DFT results

CuZrBr6 [C2], neutral H in an interstitial position (H_i), 32-atom simulation cell, with respect to the elemental phases
functional: rVV10
formation energy: -0.1 eV

Sc2ZrAl5 [I4/mmm], neutral Zr interstitial, 32-atom cell, from the pure elements
functional: HSE06
remark: doubtful: it includes the strain energy of another functional's geometry
formation energy: 2.6 eV

ScRh2NiB [P4/mmm], neutral Rh vacancy (V_Rh), 30-atom simulation cell, with respect to the elemental phases
functional: PET-MAD-S 1.6 (machine-learned potential)
formation energy: 1.5 eV

Na4Ag2SbBi [Amm2], neutral Ag vacancy (V_Ag), 32-atom simulation cell, with respect to the elemental phases
functional: r²SCAN
formation energy: 0.9 eV

Cd4Zn2Se5Te [Cm], neutral Zn vacancy (V_Zn) (next to 3 Se and 1 Te), 36-atom simulation cell, with respect to the elemental phases
functional: HSE06
remark: doubtful: it includes the strain energy of another functional's geometry
formation energy: 4.0 eV

Hg4ZnSe2Te3 [Cm], neutral Hg vacancy (V_Hg) (site 2 of 4), 30-atom simulation cell, with respect to the elemental phases
functional: r2SCAN+D4
formation energy: 1.1 eV

Co2NiAgAl4 [Cmmm], neutral Ag on the Al site (Ag_Al), 32-atom simulation cell, with respect to the elemental phases
functional: HSE06
remark: doubtful: it includes the strain energy of another functional's geometry
formation energy: 1.5 eV

Mg2SeTe [R3m], neutral native Se interstitial (Se_i), 52-atom simulation cell, with respect to the elemental phases
functional: HSE06
formation energy: 0.9 eV

RuCo2Ni [P4/mmm], neutral O in an interstitial position (O_i), 32-atom simulation cell, with respect to the elemental phases
functional: r²SCAN
formation energy: -0.3 eV

SnGeO4 [C2/m], neutral native Ge interstitial (Ge_i), 36-atom simulation cell, with respect to the elemental phases
functional: vdW-DF2
remark: doubtful: it includes the strain energy of another functional's geometry
formation energy: -3.0 eV

Ti4GaC2 [Cmcm], neutral Ga on the Ti site (Ga_Ti) (14-fold site), 42-atom simulation cell, with respect to the elemental phases
functional: LDA
remark: doubtful: it includes the strain energy of another functional's geometry
formation energy: 1.8 eV

FeCo6P4 [P-6m2], neutral Co vacancy (V_Co) (4-fold site), 33-atom simulation cell, with respect to the elemental phases
functional: mBEEF
remark: not the ground state; doubtful: it includes the strain energy of another functional's geometry
formation energy: 1.2 eV

RbFeSe2 [C2/c], neutral Se vacancy (V_Se), 32-atom simulation cell, with respect to the elemental phases
functional: HSE06
remark: doubtful: it includes the strain energy of another functional's geometry
formation energy: 1.3 eV

Mg3Y3Rh2Zn [P31m], neutral O in an interstitial position (O_i), 27-atom simulation cell, with respect to the elemental phases
functional: MACE-MPA-0 (machine-learned potential)
formation energy: -4.3 eV

PbSnSe2, neutral Pb-on-Sn antisite in a sheet, 36-atom cell, from the pure elements
functional: HSE06
remark: doubtful: it includes the strain energy of another functional's geometry
formation energy: -0.2 eV

SrMg5 [P6/mmm], neutral Mg on the Sr site (Mg_Sr), magnesium-rich, 72 atoms/cell
functional: MACE-MPA-0 (machine-learned potential)
formation energy: 0.9 eV

ZrTaC2 [P3m1], neutral Zr vacancy (V_Zr) (site 2 of 3), 36-atom simulation cell, with respect to the elemental phases
functional: r2SCAN+SOC
formation energy: 7.5 eV

Co13Pd [Cm], neutral Co vacancy (site 7 of 13), 42-atom cell, Pd-rich
functional: HSE06
remark: doubtful: it includes the strain energy of another functional's geometry
formation energy: 0.3 eV

Sc3SiC [Pm-3m], neutral Sc vacancy (V_Sc), 40-atom simulation cell, with respect to the elemental phases
functional: SevenNet-0 (machine-learned potential)
formation energy: 2.0 eV

In8Te3Se4S [Pm], neutral S on the Te site (S_Te) (site 1 of 3), 32-atom simulation cell, with respect to the elemental phases
functional: rVV10
formation energy: -0.6 eV

Ba2Al7Ge [P-4m2], neutral Al vacancy (V_Al) (site 4 of 5), 40-atom simulation cell, with respect to the elemental phases
functional: PBEsol
formation energy: 0.9 eV

HfZrGe2 [R-3m], neutral Zr vacancy, 28-atom cell, from the pure elements
functional: r²SCAN
formation energy: 4.7 eV

Pb8Se3Te5 [Pmm2], neutral Te vacancy (site 3 of 3), 32-atom cell, from the pure elements
functional: HSE06
formation energy: 2.3 eV

Zr7TiN8 [P4/mmm], neutral N vacancy (V_N) (site 3 of 4), 32-atom simulation cell, with respect to the elemental phases
functional: PBEsol
formation energy: 3.1 eV

NiAuAgIn2 [P3m1], neutral native Ag interstitial (Ag_i), 30-atom simulation cell, with respect to the elemental phases
functional: LDA
remark: doubtful: it includes the strain energy of another functional's geometry
formation energy: 0.2 eV

In3Al3P4As2 [P3m1], neutral P vacancy (V_P) (site 2 of 4), 36-atom simulation cell, with respect to the elemental phases
functional: r2SCAN+D3(BJ)
remark: doubtful: it includes the strain energy of another functional's geometry
formation energy: 4.1 eV

Pb5SnS5Te [P3m1], neutral Sn on the Pb site (Sn_Pb) (site 5 of 5), 36-atom simulation cell, with respect to the elemental phases
functional: HSE06
remark: doubtful: it includes the strain energy of another functional's geometry
formation energy: 0.3 eV

Sc2GaAl2N5 [Imm2], neutral Al on the Sc site (Al_Sc) (site 1 of 2), 50-atom simulation cell, with respect to the elemental phases
functional: LDA
remark: doubtful: it includes the strain energy of another functional's geometry
formation energy: 0.5 eV

IrNiCu2Al4 [Cmm2], neutral Ni vacancy, 32-atom cell, from the pure elements
functional: HSE06
remark: doubtful: it includes the strain energy of another functional's geometry
formation energy: 2.0 eV

ScPtZn [Cmcm], neutral Zn vacancy, 36-atom cell, from the pure elements
functional: HSE06
remark: doubtful: it includes the strain energy of another functional's geometry
formation energy: 1.5 eV

SrCaIr2Si2 [P4mm], neutral Ir on the Si site (Ir_Si) (site 2 of 2), 24-atom simulation cell, with respect to the elemental phases
functional: HSE06
remark: doubtful: it includes the strain energy of another functional's geometry
formation energy: 2.9 eV

Na2ThF6 [P-31m], neutral native Na interstitial (Na_i), 27-atom simulation cell, with respect to the elemental phases
functional: LDA
remark: doubtful: it includes the strain energy of another functional's geometry
formation energy: 1.1 eV